- orthorhombic KAlZr2O6 in Amm2: r2SCAN meta-GGA (remark: doubtful) orientationally averaged effective hole mass (harmonic average) 2.607 m₀
- triclinic YTaIBr7 in P1: optB88-vdW (remark: doubtful) orientationally averaged effective hole mass (harmonic average) 1.297 m₀